DFT results

When an In-on-Ge substitution (site 4 of 8) in SnGe₈Si [R3m] (site fraction 1/24) is calculated with PBEsol (remark: doubtful: it relaxed to a cell whose proportions differ from the given one's by over 8%), the density of states within about 0.4 eV of the Fermi energy is 0.127 states/eV per atom. We ran TASK on the neutral Pt vacancy in intermetallic Ti₃Pt₂Ga [P4/mmm] (24-site supercell) and found that its density of states within about 0.4 eV of the Fermi energy is 0.874 states/eV per atom. When Au substituting for Co in CoPd3Si4 [Pm] (1 in 4) is calculated with LDA, the density of states within about 0.4 eV of the Fermi energy is 0.288 states/eV per atom. When neutral interstitial H in intermetallic Mg₄RhCu₃ [P4/mmm] (32-site supercell) is calculated with r2SCAN+SOC, the density of states within about 0.4 eV of the Fermi energy is 0.363 states/eV per atom. We ran HISS on the neutral O vacancy (site 6 of 8) in cadmium tin zinc oxide CdSn₆ZnO₈ [Pm] (32-site supercell) and found that its density of states within about 0.4 eV of the Fermi energy is 0.080 states/eV per atom. When a Si-on-Al substitution (5-fold site) in intermetallic CaZn₂Al₂ [Cmme] (site fraction 1/12) is calculated with HISS, the density of states within about 0.4 eV of the Fermi energy is 0.268 states/eV per atom. When Pd substituting for Pt (9-fold site) in HfPtAl [P-62c] (1 in 12) is calculated with HSEsol, the density of states within about 0.4 eV of the Fermi energy is 0.284 states/eV per atom. We ran HSE06+D3(BJ) on TaSn3SSe7 [Pm] and found that its density of states within about 0.4 eV of the Fermi energy is 0.123 states/eV per atom. We ran LDA on Ti₁₀Ge₃Si₃ [Amm2] and found that its density of states within about 0.4 eV of the Fermi energy is 0.741 states/eV per atom. We ran r2SCAN on ScCoNiGa [F-43m] and found that its density of states within about 0.4 eV of the Fermi energy is 0.337 states/eV per atom, its near-E_F spin polarization is 48.89 % and its highest spin magnetic moment among all atomic sites is 1.221 Bohr magnetons. We ran OFR2 on the neutral La self-interstitial in intermetallic La₂AgAl₇ [P-4m2] (30-site supercell) and found that its density of states within about 0.4 eV of the Fermi energy is 0.440 states/eV per atom. We ran r2SCAN on the lanthanum yttrium antimonide La₅YSb₆ [C2/m] and found that its density of states within about 0.4 eV of the Fermi energy is 0.116 states/eV per atom. When NbMo2Pt2Si6 [Cm] is calculated with r2SCAN+SOC, the density of states within about 0.4 eV of the Fermi energy is 0.461 states/eV per atom. When the neutral Au vacancy in intermetallic SrAu₂In [P6₃/mmc] (32-site supercell) is calculated with HSE06, the density of states within about 0.4 eV of the Fermi energy is 0.407 states/eV per atom. We ran r2SCAN+rVV10 on a Pb-on-Ta substitution in 1T-tantalum disulfide (site fraction 1/18) (remark: doubtful: the cells may differ in a second way, such as a distortion that only some of them made, so their differences needn't come from the stated change) and found that its density of states within about 0.4 eV of the Fermi energy is 0.410 states/eV per atom. We ran HISS on Y₆PSe₃S₂ [C2/m] and found that its density of states within about 0.4 eV of the Fermi energy is 0.305 states/eV per atom. We ran HISS on Ni₃Co₃La₃As₅P [P1] (pair arrangement: intermediate) and found that its density of states within about 0.4 eV of the Fermi energy is 0.328 states/eV per atom. We ran HSE03 on Fe substituting for Mo in V6WMo [Amm2] (1 in 4) and found that its density of states within about 0.4 eV of the Fermi energy is 0.941 states/eV per atom. When Ga3B15P16O2 [Cm] (middle pair) is calculated with PBEsol, the density of states within about 0.4 eV of the Fermi energy is 0.029 states/eV per atom. When SnHgLa₄AgMg [Pmmm] is calculated with HISS, the density of states within about 0.4 eV of the Fermi energy is 0.729 states/eV per atom and the maximum phonon frequency at Γ (simulation cell) is 199.1 cm⁻¹. When intermetallic Ga₆Sn [P4/nbm] is calculated with HSE03 (remark: doubtful), the density of states within about 0.4 eV of the Fermi energy is 0.346 states/eV per atom. We ran r2SCAN on intermetallic HfTaV [P3m1] and found that its density of states within about 0.4 eV of the Fermi energy is 0.860 states/eV per atom, its near-E_F spin polarization is -21.82 % and its highest spin magnetic moment among all atomic sites is 1.856 Bohr magnetons. We ran r2SCAN+SOC on a Ti-on-Zr substitution in intermetallic Zr₆PtPd [Pm-3] (site fraction 1/24) and found that its density of states within about 0.4 eV of the Fermi energy is 1.063 states/eV per atom. When intermetallic W₃Ru [Pm-3n] is calculated with r2SCAN+SOC, the density of states within about 0.4 eV of the Fermi energy is 0.893 states/eV per atom. When Ge substituting for Al (site 2 of 2) in Ti12NiAl3 [P4/mmm] (1 in 6) is calculated with r2SCAN, the density of states within about 0.4 eV of the Fermi energy is 1.161 states/eV per atom. When the neutral C vacancy (site 3 of 3) in titanium tantalum niobium carbide TiTa₃Nb₂C₃ [P3m1] (36-site supercell) is calculated with PBEsol, the density of states within about 0.4 eV of the Fermi energy is 0.553 states/eV per atom. We ran r2SCAN on a Zr-on-Y substitution (3-fold site) in Y₂PTe [R3m] (site fraction 1/14) and found that its density of states within about 0.4 eV of the Fermi energy is 0.403 states/eV per atom. We ran PBEsol on a Ca-on-Nb substitution in D022 niobium trialuminide (site fraction 1/9) and found that its density of states within about 0.4 eV of the Fermi energy is 0.224 states/eV per atom. We ran PBEsol on intermetallic NbFeNiGa [F-43m] and found that its density of states within about 0.4 eV of the Fermi energy is 0.709 states/eV per atom, its near-E_F spin polarization is 1.34 % and its highest spin magnetic moment among all atomic sites is 1.109 Bohr magnetons. When a Cu-on-Ti substitution in zirconium titanium telluride ZrTiTe₄ [P2/m] (site fraction 1/4) is calculated with HSE06+D3(BJ), the density of states within about 0.4 eV of the Fermi energy is 0.317 states/eV per atom. When an Al-on-Ge substitution (next to 4 Ge and 4 Hf) in hafnium silver germanide HfAgGe₂ [P4/nmm] (site fraction 1/16) is calculated with PBEsol, the density of states within about 0.4 eV of the Fermi energy is 0.404 states/eV per atom. We ran HSE06 on intermetallic Zn₄Cd₃InGa₄ [I4mm] and found that its density of states within about 0.4 eV of the Fermi energy is 0.294 states/eV per atom.